Relaxed structures from a DFT study of the reaction O-Si(NMe2)3* + H2O → O-Si(NMe2)2(OH)* + HNMe2 (co-reactant's ligand exchange; following O-H* + Si(NMe2)4 → O-Si(NMe2)3* + HNMe2; the grafted Si is bonded to one O of the surface) on α-cristobalite SiO2(101) with 4.9 single silanols per nm²

They can include metastable forms, forms that only their symmetry keeps from distorting, and reference structures, such as a clean host or a free molecule. Many lattices were held, and may come from another functional. Learned potentials proposed many of the starting structures, and made any amorphous part.

A slab (6 C, 35 H, 3 N, 65 O and 33 Si atoms), relaxed in r2SCAN+rVV10 with the first 40 atoms held:
142
Lattice="12.8567 0 0 -2.0524 12.6918 0 0 0 25" pbc="T T F"
H 7.08 2.814 6
H 3.353 5.987 6
H -0.375 9.16 6
H 8.755 12.333 6
H 1.73 0.184 6.474
H 10.859 3.357 6.474
H 7.132 6.53 6.474
H 3.405 9.703 6.474
O 5.86 1.102 7.332
O 2.133 4.275 7.332
O 11.262 7.448 7.332
O 7.535 10.621 7.332
Si 6.589 2.542 7.355
Si 2.862 5.715 7.355
Si -0.866 8.888 7.355
Si 8.264 12.061 7.355
Si 2.254 0.294 7.843
O 9.266 0.518 7.774
Si 11.383 3.467 7.843
O 5.539 3.691 7.774
Si 7.656 6.64 7.843
O 1.812 6.864 7.774
Si 3.929 9.813 7.843
O 10.942 10.037 7.774
O 0 2.816 7.898
O 9.129 5.989 7.898
O 5.402 9.162 7.898
O 1.675 12.335 7.898
Si 5.232 0.017 8.345
O 2.383 1.84 8.29
Si 1.505 3.19 8.345
O 11.512 5.013 8.29
Si 10.634 6.363 8.345
O 7.785 8.186 8.29
Si 6.907 9.536 8.345
O 4.058 11.358 8.29
O 7.806 2.577 8.414
O 4.078 5.75 8.414
O 0.351 8.923 8.414
O 9.48 12.096 8.414
Si 9.111 1.724 8.842
O 10.41 2.682 8.863
Si 5.375 4.887 8.855
O 6.677 5.847 8.866
Si 1.651 8.065 8.855
O 2.954 9.02 8.868
Si 10.775 11.24 8.852
O -0.77 12.184 8.869
O 1.562 3.889 9.79
O 10.691 7.014 9.816
O 6.898 10.159 9.837
O 5.221 0.583 9.867
O 8.95 1.155 10.337
O 5.183 4.271 10.34
O 1.464 7.489 10.357
O 10.517 10.696 10.352
O 0.234 2.087 11.114
Si 0.913 3.558 11.217
O 9.16 5.375 11.177
Si 10.002 6.756 11.243
O 5.463 8.54 11.325
Si 6.269 9.953 11.31
Si 4.653 0.356 11.367
O 1.818 11.63 11.446
O -0.191 4.683 11.573
O 9.018 7.984 11.58
O 3.611 1.548 11.723
O 5.303 11.18 11.693
Si 9.472 1.419 11.845
Si 5.678 4.478 11.87
Si 1.924 7.635 11.901
Si 11.056 10.856 11.87
O -0.345 10.173 11.968
O 10.95 0.806 12.065
O 7.161 3.882 12.104
O 3.408 7.047 12.139
O 9.605 2.995 12.19
O 5.801 6.057 12.189
Si 12.503 1.14 12.299
O 2.083 3.629 12.324
Si 8.695 4.319 12.322
O -1.632 12.41 12.303
O 11.154 6.705 12.382
Si 4.957 7.417 12.378
O 1.992 9.175 12.381
O 7.464 9.94 12.399
Si 1.149 10.554 12.449
O 5.837 0.42 12.462
Si -0.401 5.805 12.723
O 8.433 0.693 12.813
Si 3.352 2.734 12.793
O 0.886 6.783 12.813
Si 8.771 9.072 12.751
O 4.65 3.707 12.86
O 10.039 10.077 12.865
Si 5.159 12.323 12.856
O -0.128 1.975 13.692
O 8.909 5.027 13.781
O 5.177 7.952 13.906
H 0.802 2.047 13.978
O 1.141 11.122 13.953
H 9.808 4.959 14.137
O -0.736 5.065 14.137
O 8.444 8.297 14.149
O 2.838 2.167 14.227
H -0.51 4.124 14.177
H 8.713 7.37 14.205
H 6.097 8.095 14.176
O 5.18 11.779 14.344
H 3.098 1.333 14.672
H 0.962 8.458 14.672
H 4.713 11.011 14.785
H 10.171 11.947 14.822
H 3.044 12.584 15.014
H 4.289 9.06 15.056
H 0.68 0.36 15.261
Si 0.648 11.135 15.52
H 10.372 9.541 15.557
O 4.131 9.833 15.624
C -1.926 12.171 15.58
H 2.256 7.89 15.739
C 1.297 8.426 15.709
H 3.156 9.899 15.768
N -1.026 11.053 15.785
C 4.721 0.247 15.972
H 4.895 1.329 16.024
N 1.236 12.652 16.105
H 0.574 7.825 16.277
N 1.435 9.776 16.254
C 11.127 9.881 16.277
H -1.043 9.058 16.464
H 10.403 12.424 16.512
H 3.264 12.467 16.767
H 2.718 1.659 17.211
H 10.608 10.111 17.218
C 2.738 0.568 17.314
H 1.722 0.218 17.495
C 1.599 9.767 17.705
H 2.477 9.17 17.977
H 1.758 10.782 18.075
H 3.346 0.332 18.199
H 0.724 9.343 18.219

A slab (6 C, 35 H, 3 N, 65 O and 33 Si atoms), relaxed in r2SCAN+rVV10 with the first 40 atoms held:
142
Lattice="12.8567 0 0 -2.0524 12.6918 0 0 0 25" pbc="T T F"
H 7.08 2.814 6
H 3.353 5.987 6
H -0.375 9.16 6
H 8.755 12.333 6
H 1.73 0.184 6.474
H 10.859 3.357 6.474
H 7.132 6.53 6.474
H 3.405 9.703 6.474
O 5.86 1.102 7.332
O 2.133 4.275 7.332
O 11.262 7.448 7.332
O 7.535 10.621 7.332
Si 6.589 2.542 7.355
Si 2.862 5.715 7.355
Si -0.866 8.888 7.355
Si 8.264 12.061 7.355
Si 2.254 0.294 7.843
O 9.266 0.518 7.774
Si 11.383 3.467 7.843
O 5.539 3.691 7.774
Si 7.656 6.64 7.843
O 1.812 6.864 7.774
Si 3.929 9.813 7.843
O 10.942 10.037 7.774
O 0 2.816 7.898
O 9.129 5.989 7.898
O 5.402 9.162 7.898
O 1.675 12.335 7.898
Si 5.232 0.017 8.345
O 2.383 1.84 8.29
Si 1.505 3.19 8.345
O 11.512 5.013 8.29
Si 10.634 6.363 8.345
O 7.785 8.186 8.29
Si 6.907 9.536 8.345
O 4.058 11.358 8.29
O 7.806 2.577 8.414
O 4.078 5.75 8.414
O 0.351 8.923 8.414
O 9.48 12.096 8.414
Si 9.1 1.72 8.845
O 10.41 2.669 8.867
Si 5.379 4.89 8.853
O 6.68 5.848 8.866
Si 1.651 8.066 8.86
O 2.955 9.019 8.866
Si 10.779 11.242 8.854
O -0.771 12.191 8.866
O 5.227 0.64 9.842
O 1.553 3.831 9.819
O 10.677 7.003 9.824
O 6.959 10.157 9.828
O 8.837 1.15 10.328
O 5.199 4.292 10.344
O 1.457 7.526 10.375
O 10.578 10.697 10.364
O 0.147 2.126 11.23
O 9.257 5.291 11.212
O 5.488 8.482 11.227
Si 4.63 0.378 11.319
Si 0.905 3.555 11.265
Si 10.02 6.719 11.264
Si 6.284 9.892 11.263
O 1.774 11.659 11.296
O -0.135 4.75 11.586
O 8.986 7.908 11.614
O 5.271 11.102 11.576
Si 9.408 1.317 11.83
O 3.627 1.567 11.752
O 10.882 0.678 11.894
Si 5.7 4.508 11.87
Si 1.929 7.692 11.918
Si 11.048 10.879 11.901
O 7.176 3.899 12.106
O 3.408 7.089 12.138
O -0.333 10.261 12.121
O 5.805 6.076 12.225
Si 12.369 1.123 12.343
O 9.551 2.873 12.252
O 5.822 0.338 12.411
O 2.076 3.609 12.374
Si 8.726 4.257 12.351
O 11.178 6.736 12.395
Si 4.965 7.445 12.364
O 2.009 9.247 12.377
O 7.435 9.886 12.399
Si 1.203 10.647 12.421
O -1.699 12.425 12.372
Si -0.367 5.852 12.75
O 8.417 0.523 12.823
Si 3.379 2.763 12.824
Si 8.76 9.035 12.756
O 10.017 10.051 12.837
Si 5.115 12.188 12.768
O 4.671 3.74 12.85
O 0.894 6.866 12.857
O 12.378 1.914 13.751
O 8.947 4.957 13.811
O 5.167 8.086 13.843
O 1.4 11.384 13.855
H 9.855 4.92 14.148
O -0.706 5.087 14.148
H 6.07 8.303 14.111
H -0.481 4.144 14.182
O 8.462 8.314 14.186
O 5.048 11.487 14.215
O 3.027 2.226 14.307
H 8.696 7.38 14.257
H 5.718 0.857 14.546
H 4.275 10.972 14.522
H -1.129 11.264 14.527
H -0.071 1.508 14.564
H 3.492 1.474 14.766
H 1.781 8.826 14.882
H -0.954 9.63 15.206
H 1.615 1.736 15.427
H 3.412 8.362 15.368
C -1.026 10.7 15.451
Si 1.654 11.49 15.464
C 5.489 1.022 15.592
H 5.409 2.103 15.75
C 2.53 8.934 15.668
O 0.894 1.229 15.845
N 4.197 0.406 15.939
N 2.878 10.347 15.863
H 1.285 0.348 16.005
H 10.912 10.848 16.03
H 6.32 0.648 16.199
N 0.123 11.19 16.21
H 2.123 8.498 16.592
H 4.739 10.017 16.787
C 3.784 10.514 16.993
H 3.675 2.005 17.199
H 3.99 11.568 17.174
C 3.77 0.915 17.251
H 2.805 0.509 17.543
H 0.059 9.567 17.584
C 0.134 10.663 17.572
H 3.372 10.075 17.914
H 4.508 0.679 18.031
H 1.055 10.94 18.093
H -0.709 11.064 18.148

A slab (6 C, 35 H, 3 N, 65 O and 33 Si atoms), relaxed in r2SCAN+rVV10 with the first 40 atoms held:
142
Lattice="12.8567 0 0 -2.0524 12.6918 0 0 0 25" pbc="T T F"
H 7.08 2.814 6
H 3.353 5.987 6
H -0.375 9.16 6
H 8.755 12.333 6
H 1.73 0.184 6.474
H 10.859 3.357 6.474
H 7.132 6.53 6.474
H 3.405 9.703 6.474
O 5.86 1.102 7.332
O 2.133 4.275 7.332
O 11.262 7.448 7.332
O 7.535 10.621 7.332
Si 6.589 2.542 7.355
Si 2.862 5.715 7.355
Si -0.866 8.888 7.355
Si 8.264 12.061 7.355
Si 2.254 0.294 7.843
O 9.266 0.518 7.774
Si 11.383 3.467 7.843
O 5.539 3.691 7.774
Si 7.656 6.64 7.843
O 1.812 6.864 7.774
Si 3.929 9.813 7.843
O 10.942 10.037 7.774
O 0 2.816 7.898
O 9.129 5.989 7.898
O 5.402 9.162 7.898
O 1.675 12.335 7.898
Si 5.232 0.017 8.345
O 2.383 1.84 8.29
Si 1.505 3.19 8.345
O 11.512 5.013 8.29
Si 10.634 6.363 8.345
O 7.785 8.186 8.29
Si 6.907 9.536 8.345
O 4.058 11.358 8.29
O 7.806 2.577 8.414
O 4.078 5.75 8.414
O 0.351 8.923 8.414
O 9.48 12.096 8.414
Si 9.1 1.719 8.844
O 10.411 2.667 8.869
Si 5.381 4.89 8.853
O 6.68 5.849 8.867
Si 1.653 8.068 8.855
O 2.956 9.022 8.866
Si 10.779 11.238 8.852
O -0.775 12.195 8.867
O 5.247 0.663 9.832
O 1.495 3.807 9.835
O 10.683 7.018 9.817
O 6.955 10.177 9.821
O 8.829 1.143 10.322
O 5.215 4.288 10.348
O 10.587 10.645 10.343
O 1.485 7.515 10.367
O 9.326 5.284 11.223
O 5.532 8.482 11.224
O 1.763 11.695 11.244
Si 4.643 0.396 11.303
Si 0.926 3.615 11.33
Si 10.04 6.737 11.263
Si 6.301 9.906 11.266
O 0.176 2.194 11.469
O 8.974 7.899 11.612
O 5.27 11.094 11.604
O 3.641 1.592 11.733
O -0.082 4.826 11.682
O 10.897 0.632 11.835
Si 9.43 1.294 11.814
Si 5.757 4.503 11.862
Si 1.987 7.732 11.894
Si 11.081 10.839 11.873
O 7.236 3.902 12.084
O 3.453 7.102 12.134
O -0.296 10.222 12.087
O 9.6 2.848 12.234
O 5.846 6.071 12.216
Si 8.789 4.238 12.348
O 2.098 9.298 12.291
O -1.658 12.397 12.274
O 5.827 0.352 12.404
Si 12.353 1.05 12.401
O 2.175 3.712 12.353
O 11.2 6.811 12.387
Si 5.014 7.444 12.36
O 7.468 9.917 12.385
Si 1.23 10.66 12.367
Si 8.774 9.041 12.745
O 8.433 0.518 12.819
Si 3.432 2.795 12.793
Si -0.334 5.976 12.8
O 10.056 10.024 12.827
Si 5.117 12.203 12.777
O 4.756 3.719 12.864
O 0.941 6.973 12.869
O 9.008 4.916 13.818
O 5.237 8.074 13.84
O 1.437 11.403 13.79
O 12.183 1.498 13.935
H 9.921 4.901 14.145
H 6.149 8.256 14.107
O -0.698 5.34 14.244
O 8.443 8.333 14.178
O 5.028 11.537 14.243
O 3.007 2.267 14.269
H 8.752 7.426 14.292
H -0.123 2.162 14.391
H 4.25 11.027 14.537
H -0.085 4.689 14.641
H 5.663 0.794 14.673
H 3.335 1.442 14.747
H -1.031 12.128 14.651
H 1.866 8.791 14.778
H 1.713 2.996 14.979
O 0.83 3.328 15.296
H 3.51 8.429 15.319
H 10.91 10.798 15.373
Si 1.551 11.43 15.419
C 2.573 8.917 15.599
C -1.197 11.573 15.576
C 5.307 1.009 15.676
H 5.208 2.096 15.772
N 3.991 0.385 15.891
N 2.795 10.339 15.879
N 0.042 10.991 16.061
H 0.8 3.178 16.246
H -1.634 12.272 16.309
H 6.062 0.669 16.393
H 2.157 8.403 16.479
H 4.644 10.15 16.868
H 3.334 1.952 17.127
C 3.631 10.523 17.057
C 3.414 0.857 17.153
H -0.815 9.447 17.206
H 2.42 0.434 17.303
C -0.114 10.286 17.314
H 3.706 11.577 17.323
H 0.843 9.885 17.654
H 3.231 9.978 17.926
H 4.039 0.596 18.019
H -0.507 10.943 18.108

A slab (6 C, 33 H, 3 N, 64 O and 33 Si atoms), relaxed in r2SCAN+rVV10 with the first 40 atoms held:
139
Lattice="12.8567 0 0 -2.0524 12.6918 0 0 0 25" pbc="T T F"
H 7.08 2.814 6
H 3.353 5.987 6
H -0.375 9.16 6
H 8.755 12.333 6
H 1.73 0.184 6.474
H 10.859 3.357 6.474
H 7.132 6.53 6.474
H 3.405 9.703 6.474
O 5.86 1.102 7.332
O 2.133 4.275 7.332
O 11.262 7.448 7.332
O 7.535 10.621 7.332
Si 6.589 2.542 7.355
Si 2.862 5.715 7.355
Si -0.866 8.888 7.355
Si 8.264 12.061 7.355
Si 2.254 0.294 7.843
O 9.266 0.518 7.774
Si 11.383 3.467 7.843
O 5.539 3.691 7.774
Si 7.656 6.64 7.843
O 1.812 6.864 7.774
Si 3.929 9.813 7.843
O 10.942 10.037 7.774
O 0 2.816 7.898
O 9.129 5.989 7.898
O 5.402 9.162 7.898
O 1.675 12.335 7.898
Si 5.232 0.017 8.345
O 2.383 1.84 8.29
Si 1.505 3.19 8.345
O 11.512 5.013 8.29
Si 10.634 6.363 8.345
O 7.785 8.186 8.29
Si 6.907 9.536 8.345
O 4.058 11.358 8.29
O 7.806 2.577 8.414
O 4.078 5.75 8.414
O 0.351 8.923 8.414
O 9.48 12.096 8.414
Si 10.779 11.239 8.849
Si 9.108 1.721 8.852
O 10.409 2.678 8.865
Si 5.375 4.888 8.857
O 6.679 5.845 8.867
Si 1.652 8.067 8.856
O 2.955 9.021 8.866
O -0.774 12.192 8.867
O 5.235 0.648 9.836
O 1.521 3.873 9.798
O 10.664 7.005 9.824
O 6.927 10.165 9.829
O 5.175 4.288 10.348
O 10.564 10.657 10.341
O 8.937 1.153 10.353
O 1.462 7.515 10.366
O 0.109 2.179 11.211
Si 0.861 3.616 11.237
O 9.178 5.351 11.22
Si 4.595 0.399 11.298
Si 9.978 6.761 11.257
O 5.468 8.51 11.258
Si 6.255 9.927 11.273
O 1.736 11.683 11.258
O -0.18 4.803 11.58
O 8.968 7.975 11.585
O 5.248 11.144 11.595
O 3.579 1.6 11.675
Si 9.412 1.377 11.887
Si 5.645 4.501 11.886
Si 1.921 7.716 11.908
Si 11.047 10.873 11.869
O 10.892 0.789 12.146
O 7.126 3.907 12.132
O -0.346 10.238 12.101
O 5.757 6.071 12.228
O 3.39 7.107 12.167
O -1.666 12.442 12.232
O 9.517 2.946 12.263
O 2.045 3.674 12.325
O 2.018 9.277 12.326
O 5.766 0.378 12.414
Si 12.445 1.151 12.359
Si 8.666 4.313 12.363
O 11.126 6.773 12.399
Si 4.949 7.459 12.384
O 7.417 9.941 12.399
Si 1.185 10.661 12.388
Si -0.404 5.912 12.741
Si 8.742 9.086 12.745
O 8.366 0.587 12.823
Si 3.305 2.761 12.777
O 0.861 6.918 12.841
O 9.999 10.103 12.833
Si 5.069 12.246 12.775
O 4.616 3.716 12.865
O -0.137 1.838 13.813
O 8.884 5.021 13.821
O 1.384 11.405 13.807
O 5.184 8.079 13.865
H 0.804 1.903 14.065
H 6.093 8.288 14.121
O 2.781 2.155 14.181
H 9.791 4.983 14.159
O -0.738 5.17 14.154
H 8.688 7.415 14.234
O 8.444 8.348 14.166
O 4.992 11.571 14.237
H -0.4 4.272 14.269
H 4.211 11.073 14.547
H -1.121 11.97 14.617
H 3.187 1.401 14.703
H 5.636 0.729 14.797
H 1.85 8.795 14.833
H 3.51 8.472 15.353
H 10.868 10.642 15.4
Si 1.492 11.433 15.441
C 2.568 8.945 15.641
C -1.268 11.453 15.566
C 5.169 1.059 15.719
H 5.017 2.144 15.658
N 3.876 0.393 15.911
N 2.768 10.377 15.896
N -0.008 10.935 16.067
H -1.726 12.168 16.268
H 5.864 0.868 16.547
H 2.177 8.437 16.534
H 4.61 10.198 16.896
C 3.228 0.889 17.13
H 3.105 1.976 17.059
C 3.603 10.593 17.071
H 2.244 0.438 17.253
H -0.811 9.403 17.263
C -0.142 10.27 17.346
H 3.694 11.656 17.292
H 0.827 9.916 17.703
H 3.827 0.676 18.027
H 3.195 10.089 17.96
H -0.562 10.939 18.115
